Relaxed structures from a DFT study of these cases:
- an O vacancy with added NH near the interface of amorphous HfO2 on amorphous SiO2
- an O vacancy near the interface of amorphous HfO2 on amorphous SiO2

They can include metastable forms and reference structures, such as a clean host or a free molecule. Learned potentials proposed many of the starting structures, and made any amorphous part.

A periodic cell (HHf40NO149Si35, charge -1, net moment 1 μB), relaxed in r2SCAN:
226
Lattice="11 0 0 0 11 0 0 0 24.3671" pbc="T T T"
O 7.034 3.671 0.062
Si 7.997 2.353 0.176
Hf 8.053 7.346 0.182
Hf 3.322 10.761 0.209
O 1.221 3.255 0.551
O 0.796 8.723 0.569
O 7.023 1.232 0.895
Hf 4.331 7.605 0.908
O 9.316 2.783 1.061
Hf 10.602 4.607 1.154
O 6.251 8.007 1.241
O 1.636 0.265 1.252
O 8.729 5.754 1.413
Hf 10.823 10.383 1.396
O 9.035 8.678 1.46
Hf 7.281 10.075 1.503
O 3.981 0.894 1.846
O 3.47 9.294 1.852
O 9.019 0.144 1.982
Hf 2.224 2.105 2.071
O 0.625 5.886 2.296
O 4.14 3.362 2.483
O 3.419 6.713 2.461
Hf 5.645 1.951 2.681
O 0.176 1.406 2.899
O 7.383 2.973 2.937
O 5.837 10.806 2.916
O 0.207 9.136 3.029
Hf 9.254 1.883 3.116
Hf 7.886 4.94 3.139
O 9.815 4.119 3.215
Hf 1.609 7.622 3.255
O 7.568 9.184 3.344
O 1.52 3.486 3.389
O 5.954 5.458 3.523
Hf 9.348 8.289 3.529
Hf 3.721 10.462 3.49
Hf 3.99 5.072 3.636
O 2.549 1.021 3.909
O 8.277 6.646 4.208
O 8.209 0.596 4.379
Hf 0.363 5.007 4.354
O 2.773 8.773 4.442
O 10.92 7.102 4.475
O 5.38 1.71 4.619
O 2.195 5.988 4.587
Hf 6.667 10.147 4.862
Hf 1.129 2.003 4.989
O 10.01 2.353 5.163
O 4.677 10.219 5.211
O 3.879 3.879 5.278
O 7.638 4.412 5.377
O 6.141 8.207 5.386
O 9.279 9.04 5.42
O 4.519 6.285 5.532
O 0.288 0.184 5.649
Hf 6.591 6.25 5.597
O 1.285 3.893 5.81
O 10.154 5.311 6.041
Hf 9.22 0.338 6.105
Hf 4.152 8.388 6.11
Hf 4.471 2.228 6.341
Hf 9.885 7.29 6.465
O 2.435 1.648 6.597
Hf 9.06 3.633 6.563
Hf 2.8 5.179 6.562
O 7.317 10.652 6.711
O 7.968 6.787 7.015
O 0.644 8.133 7.041
O 8.398 1.838 7.165
Hf 0.9 10.155 7.209
O 2.839 9.761 7.3
O 4.912 0.59 7.506
O 3.263 7.025 7.469
O 5.954 2.912 7.576
O 5.12 8.792 7.849
O 9.863 10.313 7.761
O 3.463 3.705 7.904
O 1.302 5.548 7.929
O 0.005 3.056 7.992
O 5.861 5.764 8.14
Hf 6.784 0.995 8.229
Hf 1.827 2.299 8.478
O 8.837 4.316 8.452
O 0.934 0.496 8.705
O 9.907 6.778 8.666
Hf 1.702 7.466 8.737
Hf 4.037 10.371 8.921
Hf 7.852 6.089 8.986
Hf 5.162 4.04 9.232
Hf 10.845 4.734 9.172
Hf 4.915 7.385 9.264
O 3.357 1.31 9.472
O 8.447 1.073 9.643
O 3.201 8.528 9.623
O 0.463 8.978 9.564
O 6.084 10.482 9.579
O 6.918 7.679 9.716
Hf 10.151 10.733 9.749
O 3.822 5.804 9.924
O 5.988 2.202 10.034
O 1.42 3.57 10.236
O 6.934 4.601 10.18
O 1.081 6.243 10.362
Hf 8.012 2.872 10.557
O 9.045 9.212 10.613
Hf 10.386 7.547 10.733
O 9.854 3.68 10.867
O 4.023 3.659 11.008
Hf 7.052 9.368 10.951
O 10.828 0.884 11.159
O 3.892 10.602 11.239
Hf 4.223 1.68 11.348
O 5.119 8.337 11.257
Hf 2.613 5.079 11.394
H 9.042 5.468 11.737
N 8.79 6.453 11.681
Hf 0.305 2.624 11.829
Si 4.167 9.307 12.16
O 7.338 10.872 12.179
O 2.392 1.903 12.298
O 7.856 2.428 12.431
O 0.334 7.735 12.436
O 5.431 1.563 12.897
O 1.006 4.375 12.933
O 7.218 8.201 12.926
O 2.886 8.705 12.944
Si 6.995 1.185 13.039
O 3.473 5.909 12.991
Si 8.308 6.991 13.205
O 5.169 9.732 13.405
O 0.338 1.955 13.739
Si 1.86 1.459 13.795
Si 0.016 7.569 13.993
O 1.989 10.89 13.974
O 7.65 5.844 14.146
O 9.41 7.744 14.145
Si 6.149 8.668 14.114
O 9.626 4.188 14.239
Si 2.249 9.357 14.298
Si 0.233 4.577 14.388
Si 4.308 6.041 14.355
O 5.346 7.31 14.415
O 7.43 0.928 14.581
O 5.053 4.609 14.596
O 0.415 6.158 14.649
O 0.869 8.69 14.778
O 2.805 2.198 14.86
Si 8.382 4.776 15.125
O 7.041 9.381 15.267
O 3.293 9.258 15.53
O 3.457 6.282 15.738
Si 7.662 10.843 15.73
O 7.216 3.812 15.75
O 0.686 3.893 15.787
Si 5.596 3.905 15.956
O 9.214 10.884 16.234
Si 3.387 2.005 16.349
O 4.943 2.446 16.267
O 9.113 5.483 16.383
O 0.296 1.439 16.82
O 3.074 0.511 16.855
Si 3.331 9.936 16.991
O 6.859 0.268 17.062
Si 0.882 2.955 17.08
O 5.055 4.813 17.211
Si 4.189 6.198 17.188
O 2.486 2.925 17.341
Si 10.005 0.654 17.431
O 5.311 7.338 17.446
O 4.773 9.836 17.627
Si 8.94 5.73 17.959
O 2.363 9.104 17.983
O 9.138 1.807 18.207
O 7.636 6.578 18.223
Si 6.149 10.372 18.178
O 3.081 6.494 18.335
O 0.15 3.47 18.442
O 10.215 6.54 18.512
Si 6.43 7.516 18.599
O 6.98 9.038 18.574
O 10.392 10.592 18.599
O 8.705 4.34 18.74
Si 9.677 3.101 19.037
Si 2.598 7.892 19.043
O 5.931 0.266 19.489
O 1.216 7.615 19.768
Si 10.674 7.229 19.893
O 5.893 7.086 20.069
Si 9.882 10.207 20.096
O 3.66 8.381 20.182
O 9.857 8.596 20.214
O 8.399 10.773 20.376
Si 6.995 0.508 20.667
O 9.655 2.861 20.652
O 7.183 2.095 20.793
O 10.471 6.167 21.105
Si 4.72 7.545 21.09
O 10.871 10.888 21.186
Si 8.346 2.852 21.621
O 3.917 6.278 21.693
O 7.806 4.325 21.997
O 6.346 10.945 22.021
O 5.419 8.479 22.236
Si 0.405 0.323 22.646
O 0.966 1.863 22.591
O 1.024 7.507 22.625
O 5.202 4.233 22.657
Si 10.663 6.568 22.671
O 2.592 4.105 22.758
Si 3.87 5.141 22.868
O 1.712 10.276 22.945
O 8.545 2.041 23.026
Si 6.151 9.709 23.013
Si 6.69 4.631 23.15
O 9.42 7.434 23.162
Si 1.973 2.789 23.492
O 6.775 6.16 23.573
Si 1.584 8.678 23.554
O 10.8 5.315 23.692
O 3.182 8.61 23.838
O 7.518 9.325 23.794
O 10.43 0.018 23.867
O 3.114 1.773 24.035
O 3.922 5.92 24.273
O 5.266 10.242 24.274

A periodic cell (HHf40NO149Si35), relaxed in r2SCAN:
226
Lattice="11 0 0 0 11 0 0 0 24.3671" pbc="T T T"
O 7.052 3.634 0.087
Hf 8.025 7.345 0.138
Si 8.05 2.337 0.174
Hf 3.255 10.728 0.277
O 1.164 3.276 0.548
O 0.826 8.597 0.492
O 7.103 1.186 0.899
Hf 4.33 7.577 0.929
O 9.356 2.788 1.065
Hf 10.601 4.659 1.125
Hf 10.802 10.196 1.229
O 1.515 0.257 1.336
O 8.709 5.741 1.343
O 6.247 8.033 1.252
O 9.054 8.668 1.43
Hf 7.343 10.073 1.514
O 3.951 0.846 1.882
O 3.41 9.265 1.881
O 9.175 0.158 2.002
Hf 2.263 2.179 2.078
O 0.548 5.989 2.299
O 4.269 3.288 2.382
O 3.402 6.703 2.483
Hf 5.708 1.889 2.634
O 7.442 2.915 2.929
O 5.847 10.76 2.876
Hf 7.834 4.91 3.041
O 0.221 9.099 2.991
O 0.337 1.822 3.085
Hf 9.323 1.907 3.12
O 1.933 3.881 3.19
O 9.825 4.153 3.21
Hf 1.648 7.633 3.272
O 5.908 5.418 3.448
O 7.646 9.219 3.356
Hf 3.833 4.933 3.535
Hf 9.387 8.266 3.527
Hf 3.686 10.476 3.516
O 2.596 1.106 3.964
O 8.255 6.628 4.094
Hf 0.378 5.031 4.309
O 8.255 0.588 4.373
O 10.907 7.09 4.54
O 2.749 8.812 4.483
O 5.445 1.668 4.591
O 2.186 6.048 4.644
Hf 6.669 10.185 4.834
Hf 1.105 1.932 5.081
O 9.978 2.319 5.221
O 4.678 10.236 5.206
O 3.94 3.912 5.287
O 7.58 4.402 5.29
O 6.152 8.248 5.344
Hf 6.558 6.284 5.405
O 9.315 8.968 5.455
O 4.536 6.325 5.588
O 0.317 0.142 5.739
O 1.308 3.862 5.698
O 10.152 5.251 6.048
Hf 9.231 0.337 6.123
Hf 4.154 8.402 6.124
Hf 4.493 2.208 6.275
Hf 8.948 3.641 6.494
Hf 2.817 5.202 6.547
Hf 9.872 7.235 6.468
O 2.493 1.666 6.635
O 7.329 10.636 6.695
O 7.91 6.653 6.981
O 8.398 1.823 7.18
O 0.593 8.012 7.174
O 2.849 9.807 7.248
Hf 0.889 10.027 7.29
O 4.932 0.598 7.485
O 5.981 2.892 7.537
O 3.212 7.042 7.477
O 9.845 10.316 7.802
O 3.466 3.728 7.915
O 5.111 8.777 7.874
O 0.06 2.999 7.971
O 1.293 5.484 7.958
Hf 6.798 0.96 8.214
O 5.696 5.748 8.335
O 8.8 4.253 8.433
Hf 1.872 2.26 8.508
O 0.992 0.43 8.747
O 9.786 6.613 8.881
Hf 1.757 7.33 8.895
Hf 4.031 10.41 8.904
Hf 7.738 6.038 8.971
Hf 10.814 4.627 9.101
Hf 5.174 3.92 9.171
Hf 4.852 7.425 9.317
O 3.425 1.36 9.494
O 8.463 1.057 9.643
O 3.159 8.662 9.598
O 0.448 8.911 9.58
O 6.084 10.469 9.561
O 6.902 7.663 9.739
Hf 10.142 10.778 9.76
O 6.016 2.169 10.031
O 3.388 6.124 9.981
O 1.392 3.538 10.244
O 6.932 4.55 10.181
O 0.84 6.153 10.444
Hf 8.019 2.854 10.552
O 9.046 9.262 10.652
O 9.842 3.752 10.841
Hf 10.343 7.634 10.771
O 4.024 3.757 10.927
Hf 7.029 9.378 10.954
O 10.82 0.941 11.157
O 5.085 8.383 11.261
O 3.916 10.677 11.289
Hf 4.21 1.746 11.394
Hf 2.533 5.085 11.446
H 9.115 5.45 11.74
N 8.822 6.425 11.673
Hf 0.27 2.669 11.862
Si 4.16 9.36 12.191
O 7.298 10.887 12.168
O 2.387 1.995 12.325
O 7.915 2.415 12.429
O 0.312 7.833 12.448
O 5.458 1.645 12.899
O 7.203 8.172 12.897
Si 7.008 1.204 13.044
O 0.985 4.409 12.952
O 3.455 5.901 13.014
O 2.875 8.737 12.951
Si 8.299 6.965 13.189
O 5.181 9.739 13.429
Si 1.855 1.497 13.817
O 0.329 1.977 13.755
O 1.996 10.924 13.937
Si 10.994 7.621 14.006
O 7.632 5.819 14.115
O 9.381 7.739 14.135
Si 6.16 8.658 14.115
O 9.632 4.207 14.24
Si 2.23 9.394 14.302
Si 0.226 4.623 14.415
Si 4.303 6.038 14.374
O 5.346 7.308 14.419
O 7.427 0.924 14.579
O 5.046 4.604 14.605
O 0.416 6.208 14.64
O 0.838 8.749 14.786
O 2.805 2.211 14.887
Si 8.367 4.772 15.117
O 7.084 9.369 15.244
O 3.27 9.286 15.529
O 7.214 3.797 15.739
Si 7.701 10.832 15.715
O 0.699 3.942 15.802
O 3.459 6.285 15.757
Si 5.595 3.898 15.963
O 9.265 10.906 16.174
O 4.95 2.436 16.28
Si 3.391 2.01 16.378
O 9.086 5.502 16.363
O 0.319 1.474 16.799
O 3.061 0.521 16.887
Si 3.346 9.946 16.997
O 6.938 0.239 17.07
Si 0.898 2.987 17.089
O 5.067 4.812 17.216
Si 4.189 6.19 17.207
Si 10.031 0.67 17.394
O 2.5 2.953 17.353
O 5.296 7.341 17.477
O 4.818 9.861 17.561
Si 8.927 5.73 17.946
O 2.413 9.097 18.003
O 9.164 1.81 18.19
O 7.623 6.569 18.231
Si 6.178 10.367 18.173
O 0.161 3.489 18.448
O 3.078 6.469 18.355
O 10.21 6.544 18.471
O 10.406 10.584 18.542
Si 6.422 7.503 18.627
O 6.971 9.025 18.614
O 8.706 4.335 18.719
Si 9.686 3.105 19.027
Si 2.606 7.873 19.055
O 5.954 0.279 19.469
O 1.203 7.614 19.743
Si 10.66 7.233 19.853
Si 9.906 10.21 20.043
O 5.892 7.055 20.093
O 3.653 8.346 20.217
O 9.847 8.602 20.172
O 8.441 10.808 20.356
Si 7.019 0.512 20.649
O 9.663 2.872 20.644
O 7.193 2.099 20.802
O 10.427 6.172 21.064
Si 4.726 7.519 21.119
O 10.948 10.869 21.104
Si 8.362 2.852 21.619
O 3.934 6.253 21.743
O 7.811 4.315 22.024
O 6.375 10.932 21.996
O 5.432 8.466 22.25
O 1.027 7.496 22.527
Si 0.432 0.282 22.581
O 0.982 1.825 22.593
Si 10.648 6.579 22.622
O 5.201 4.185 22.698
O 2.594 4.074 22.783
Si 3.875 5.105 22.904
O 1.741 10.245 22.943
O 8.586 2.039 23.024
Si 6.117 9.731 23.011
O 9.412 7.45 23.14
Si 6.689 4.595 23.173
Si 1.936 2.78 23.519
Si 1.631 8.617 23.481
O 6.75 6.13 23.591
O 10.806 5.343 23.659
O 10.41 10.918 23.749
O 3.207 8.555 23.837
O 7.48 9.35 23.82
O 3.041 1.78 24.168
O 5.184 10.296 24.217
O 3.928 5.876 24.32

A periodic cell (HHf40NO149Si35, charge -2), relaxed in r2SCAN:
226
Lattice="11 0 0 0 11 0 0 0 24.3671" pbc="T T T"
O 7.04 3.675 0.044
Si 8.002 2.362 0.18
Hf 8.065 7.33 0.219
Hf 3.348 10.78 0.207
O 1.241 3.27 0.544
O 0.836 8.763 0.606
O 7.03 1.247 0.897
Hf 4.336 7.615 0.906
O 9.317 2.788 1.064
O 1.675 0.303 1.233
Hf 10.588 4.607 1.189
O 6.256 7.995 1.216
Hf 10.853 10.444 1.442
O 8.723 5.771 1.479
O 9.053 8.686 1.452
Hf 7.294 10.078 1.498
O 4.027 0.91 1.83
O 3.51 9.323 1.845
O 9.011 0.145 1.988
Hf 2.274 2.137 2.057
O 0.629 5.899 2.291
O 4.147 3.378 2.48
O 3.43 6.726 2.453
Hf 5.668 1.97 2.693
O 0.16 1.371 2.861
O 5.88 10.812 2.926
O 7.398 2.993 2.975
O 0.214 9.167 3.037
Hf 9.237 1.887 3.126
O 9.833 4.112 3.228
Hf 7.894 4.984 3.284
Hf 1.615 7.647 3.25
O 7.54 9.106 3.301
O 1.502 3.478 3.364
Hf 9.356 8.285 3.519
Hf 3.778 10.484 3.485
O 5.97 5.459 3.564
Hf 4.019 5.102 3.656
O 2.558 1.022 3.878
O 8.379 6.655 4.317
O 8.192 0.573 4.368
Hf 0.374 5.03 4.35
O 2.797 8.799 4.417
O 10.958 7.136 4.461
O 5.318 1.715 4.602
O 2.201 5.992 4.574
Hf 1.124 2 4.944
Hf 6.726 10.035 4.878
O 10.008 2.326 5.141
O 4.743 10.177 5.193
O 3.878 3.876 5.276
O 9.222 9.093 5.38
O 7.674 4.433 5.453
O 4.477 6.287 5.519
O 6.167 8.121 5.451
O 0.276 0.178 5.571
O 1.284 3.882 5.788
Hf 6.558 6.166 5.883
O 10.183 5.335 6.032
Hf 9.216 0.334 6.087
Hf 4.151 8.37 6.088
Hf 4.443 2.211 6.341
Hf 9.88 7.314 6.444
O 2.396 1.609 6.576
Hf 9.172 3.616 6.617
Hf 2.806 5.18 6.561
O 7.331 10.63 6.722
O 0.679 8.215 6.948
O 8.382 1.845 7.139
O 8.013 6.827 7.136
Hf 0.942 10.22 7.14
O 2.864 9.78 7.267
O 3.224 7.042 7.447
O 4.909 0.575 7.493
O 5.94 2.896 7.548
O 9.903 10.307 7.725
O 5.117 8.785 7.831
O 10.963 3.057 7.947
O 3.445 3.667 7.887
O 1.324 5.527 7.937
O 5.761 5.736 7.941
Hf 6.783 0.983 8.21
Hf 1.799 2.315 8.454
O 8.841 4.332 8.454
O 10.096 6.887 8.529
O 0.92 0.512 8.685
Hf 1.623 7.481 8.676
Hf 4.029 10.341 8.903
Hf 8.097 6.119 9.145
Hf 5.186 4.043 9.184
Hf 10.851 4.76 9.23
Hf 4.905 7.346 9.204
O 3.335 1.29 9.438
O 8.445 1.066 9.62
O 3.182 8.488 9.583
O 0.466 8.983 9.611
O 6.077 10.464 9.571
O 6.876 7.617 9.708
Hf 10.168 10.676 9.726
O 3.864 5.757 9.902
O 5.987 2.196 10.002
O 6.94 4.612 10.131
O 1.423 3.542 10.237
O 1.095 6.223 10.371
Hf 8.016 2.861 10.524
O 9.014 9.151 10.548
Hf 10.376 7.485 10.741
O 9.867 3.605 10.869
Hf 7.032 9.321 10.921
O 4.027 3.633 10.978
O 10.826 0.82 11.157
O 3.859 10.581 11.213
Hf 4.224 1.662 11.295
O 5.101 8.322 11.251
Hf 2.622 5.056 11.357
Hf 0.314 2.563 11.813
H 8.99 5.523 11.801
N 8.753 6.51 11.785
Si 4.146 9.295 12.139
O 7.329 10.835 12.152
O 2.403 1.874 12.291
O 7.841 2.402 12.397
O 0.32 7.697 12.458
O 5.42 1.534 12.859
O 0.969 4.345 12.925
O 2.879 8.682 12.945
Si 6.983 1.155 12.996
O 3.45 5.877 12.982
O 7.2 8.239 12.979
Si 8.299 7.054 13.304
O 5.126 9.747 13.398
O 0.343 1.907 13.731
Si 1.872 1.437 13.786
Si 0.013 7.564 14.012
O 2.018 10.872 14
Si 6.093 8.688 14.123
O 9.584 4.179 14.242
O 9.418 7.815 14.216
O 7.65 5.914 14.265
Si 4.281 6.033 14.342
Si 2.27 9.335 14.306
Si 0.199 4.56 14.367
O 5.297 7.317 14.397
O 7.411 0.912 14.551
O 5.05 4.616 14.6
O 0.371 6.137 14.661
O 0.901 8.66 14.799
O 2.8 2.2 14.852
Si 8.377 4.779 15.164
O 6.962 9.392 15.304
O 3.314 9.243 15.548
O 3.431 6.271 15.73
Si 7.606 10.854 15.728
O 7.2 3.816 15.776
O 0.659 3.863 15.762
Si 5.58 3.916 15.964
Si 3.367 2.008 16.343
O 4.92 2.461 16.28
O 9.151 10.88 16.265
O 9.149 5.418 16.433
O 3.065 0.51 16.845
O 0.256 1.427 16.823
O 6.783 0.306 17.043
Si 3.315 9.936 17.001
Si 0.847 2.944 17.063
O 5.037 4.827 17.217
Si 4.176 6.214 17.173
O 2.45 2.913 17.335
Si 9.965 0.652 17.443
O 5.303 7.355 17.405
O 4.729 9.841 17.702
Si 8.933 5.723 17.991
O 2.326 9.112 17.983
O 9.104 1.813 18.218
O 7.624 6.586 18.181
Si 6.127 10.391 18.179
O 3.08 6.517 18.329
O 0.116 3.475 18.422
O 6.984 9.059 18.525
O 10.196 6.544 18.551
Si 6.425 7.537 18.557
O 10.373 10.6 18.613
O 8.68 4.351 18.8
Si 9.658 3.102 19.048
Si 2.587 7.906 19.046
O 5.939 0.273 19.501
O 1.216 7.609 19.783
Si 10.673 7.231 19.926
O 5.888 7.119 20.029
Si 9.883 10.214 20.118
O 3.651 8.4 20.179
O 9.866 8.604 20.24
O 8.395 10.766 20.392
Si 6.999 0.513 20.681
O 9.669 2.847 20.659
O 7.196 2.1 20.795
O 10.48 6.173 21.137
Si 4.726 7.564 21.074
O 10.868 10.904 21.202
Si 8.359 2.852 21.629
O 3.932 6.288 21.668
O 7.821 4.328 21.987
O 6.348 10.957 22.032
O 5.435 8.492 22.213
O 0.984 1.873 22.589
O 5.216 4.249 22.635
Si 0.415 0.335 22.663
O 2.603 4.12 22.74
Si 10.661 6.576 22.708
O 1.024 7.514 22.665
Si 3.882 5.154 22.851
O 1.719 10.284 22.942
O 8.556 2.042 23.029
Si 6.171 9.707 23.015
Si 6.704 4.641 23.139
O 9.42 7.448 23.18
Si 1.989 2.805 23.489
O 6.798 6.169 23.554
Si 1.594 8.696 23.577
O 10.78 5.317 23.718
O 3.198 8.625 23.831
O 7.536 9.323 23.789
O 10.448 0.039 23.889
O 3.145 1.797 24.017
O 3.933 5.936 24.251
O 5.289 10.241 24.275

A periodic cell (HHf40NO149Si35, charge +2), relaxed in HSE06:
226
Lattice="11 0 0 0 11 0 0 0 24.3671" pbc="T T T"
O 7.01 3.699 0.074
Hf 8.037 7.373 0.072
Si 7.964 2.382 0.173
Hf 3.273 10.77 0.206
O 0.758 8.702 0.429
O 1.185 3.269 0.534
O 7.009 1.265 0.938
Hf 4.339 7.628 0.859
O 9.297 2.825 1.035
Hf 10.62 4.656 1.094
O 6.257 8.03 1.204
Hf 10.788 10.321 1.21
O 1.577 0.27 1.252
O 8.745 5.823 1.381
O 9.027 8.733 1.354
Hf 7.26 10.095 1.448
O 3.955 0.894 1.847
O 9.065 0.166 1.927
O 3.367 9.266 1.871
Hf 2.211 2.118 2.039
O 0.668 5.911 2.257
O 3.465 6.717 2.44
O 4.206 3.387 2.48
Hf 5.663 1.964 2.645
O 7.393 3.023 2.93
O 0.232 9.138 2.901
O 5.81 10.804 2.889
O 0.228 1.578 2.954
Hf 9.277 1.912 3.038
Hf 7.918 4.973 3.066
O 9.838 4.167 3.178
Hf 1.682 7.675 3.171
O 7.582 9.227 3.288
O 1.642 3.562 3.391
Hf 9.366 8.345 3.368
O 5.996 5.526 3.522
Hf 3.703 10.477 3.472
Hf 4.01 5.087 3.61
O 2.57 1.053 3.914
O 8.342 6.703 4.183
O 8.216 0.645 4.323
Hf 0.421 5.041 4.266
O 10.949 7.155 4.374
O 2.76 8.787 4.471
O 5.423 1.696 4.607
O 2.227 6.023 4.574
Hf 6.666 10.211 4.798
Hf 1.137 2.045 4.946
O 10.009 2.382 5.154
O 4.668 10.229 5.199
O 3.921 3.926 5.309
O 9.339 9.122 5.282
O 7.639 4.474 5.358
O 6.178 8.273 5.388
O 4.552 6.34 5.502
Hf 6.61 6.32 5.472
O 0.304 0.234 5.65
O 1.289 3.926 5.81
Hf 9.221 0.421 6.042
O 10.203 5.343 5.959
Hf 4.177 8.401 6.082
Hf 9.887 7.356 6.161
Hf 4.489 2.225 6.28
Hf 9.069 3.698 6.465
Hf 2.786 5.186 6.531
O 2.464 1.675 6.599
O 7.329 10.732 6.651
O 8.075 6.809 6.962
O 8.416 1.91 7.144
O 0.469 8.102 7.149
Hf 0.847 10.155 7.185
O 3.242 7.029 7.415
O 2.772 9.678 7.392
O 4.917 0.603 7.514
O 5.934 2.924 7.565
O 9.844 10.38 7.741
O 3.444 3.748 7.936
O 5.123 8.78 7.872
O 1.276 5.603 8.037
O 0.084 3.083 8.079
O 5.822 5.8 8.135
Hf 6.804 1.04 8.182
O 8.904 4.361 8.391
Hf 1.901 2.295 8.461
O 0.927 0.509 8.667
Hf 1.796 7.499 8.715
Hf 7.771 6.034 8.824
Hf 4.066 10.378 8.908
Hf 5.147 4.036 9.212
Hf 10.87 4.679 9.209
Hf 4.983 7.409 9.313
O 9.743 6.572 9.367
O 3.364 1.317 9.496
O 6.169 10.479 9.539
O 8.458 1.16 9.626
O 0.514 9.029 9.588
O 3.277 8.524 9.685
Hf 10.135 10.929 9.691
O 7.04 7.604 9.815
O 3.836 5.855 9.932
O 6.006 2.238 10.037
O 6.957 4.633 10.152
O 1.414 3.677 10.327
O 1.143 6.462 10.512
Hf 7.997 2.916 10.598
Hf 10.483 7.794 10.704
O 9.14 9.335 10.661
O 9.833 3.833 10.925
Hf 7.093 9.412 10.919
O 4.039 3.689 10.987
O 10.833 1.045 11.104
O 3.971 10.619 11.203
O 5.229 8.364 11.268
Hf 4.212 1.715 11.373
Hf 2.669 5.143 11.404
Hf 0.305 2.732 11.908
Si 4.203 9.313 12.112
O 7.33 10.85 12.206
O 2.389 1.974 12.326
O 7.865 2.408 12.444
H 9.73 5.633 12.393
N 9.52 6.634 12.442
O 10.762 7.323 12.747
O 2.867 8.712 12.821
O 5.438 1.562 12.887
O 3.506 5.899 13.032
Si 6.992 1.175 13.061
O 0.951 4.446 13.072
O 7.328 8.159 13.065
O 5.154 9.703 13.398
Si 8.369 7.109 13.716
Si 1.87 1.47 13.814
O 0.347 1.956 13.764
O 2.008 10.887 13.883
Si 6.124 8.674 14.155
Si 2.313 9.372 14.212
O 9.634 4.136 14.335
O 7.69 5.801 14.298
Si 4.339 6.005 14.406
O 5.368 7.29 14.425
Si 10.934 7.487 14.458
O 7.404 0.926 14.598
Si 0.238 4.497 14.561
O 5.092 4.582 14.632
O 0.913 8.692 14.632
O 9.384 7.824 14.756
O 2.802 2.17 14.898
O 0.403 6.083 14.968
Si 8.387 4.656 15.255
O 7.01 9.404 15.287
O 3.31 9.216 15.449
O 7.199 3.713 15.806
O 3.479 6.243 15.769
Si 7.67 10.857 15.755
O 0.7 3.78 15.909
Si 5.579 3.839 15.999
O 9.237 10.905 16.185
O 4.942 2.375 16.272
Si 3.393 1.933 16.383
O 9.128 5.351 16.488
O 3.066 0.426 16.811
O 0.334 1.353 16.903
Si 3.375 9.866 16.936
O 6.928 0.253 17.118
Si 0.92 2.849 17.21
O 5.029 4.737 17.244
Si 4.174 6.123 17.24
Si 9.99 0.618 17.447
O 2.525 2.824 17.418
O 5.28 7.267 17.51
O 4.846 9.796 17.486
O 2.428 9.006 17.903
Si 8.935 5.678 18.052
O 9.158 1.795 18.218
O 7.591 6.477 18.231
Si 6.171 10.312 18.169
O 3.044 6.406 18.36
O 10.182 6.575 18.503
O 0.2 3.38 18.559
Si 6.427 7.458 18.632
O 6.988 8.972 18.556
O 10.283 10.501 18.575
O 8.767 4.311 18.866
Si 2.603 7.839 19.023
Si 9.707 3.039 19.114
O 5.894 0.177 19.483
O 1.196 7.657 19.717
Si 10.67 7.242 19.883
O 5.921 7.074 20.117
O 3.669 8.343 20.146
Si 9.833 10.179 20.1
O 9.838 8.577 20.266
O 8.355 10.733 20.43
Si 6.942 0.474 20.663
O 9.639 2.76 20.714
O 7.142 2.059 20.768
O 10.491 6.148 21.066
Si 4.713 7.53 21.089
O 10.887 10.908 21.096
Si 8.294 2.797 21.622
O 3.902 6.27 21.684
O 7.782 4.279 21.99
O 6.249 10.959 22.017
O 5.371 8.472 22.254
Si 0.427 0.348 22.542
O 0.998 1.88 22.538
O 1.054 7.515 22.522
Si 10.691 6.584 22.613
O 5.183 4.225 22.66
O 2.585 4.119 22.772
Si 3.864 5.145 22.86
O 1.726 10.3 22.882
O 8.457 2.002 23.039
Si 6.09 9.72 22.999
Si 6.672 4.62 23.128
O 9.447 7.446 23.112
Si 1.595 8.69 23.445
Si 1.954 2.807 23.478
O 6.78 6.156 23.524
O 10.43 0.042 23.742
O 10.834 5.356 23.659
O 7.481 9.351 23.749
O 3.171 8.645 23.823
O 3.066 1.797 24.097
O 3.934 5.946 24.256
O 5.234 10.235 24.298
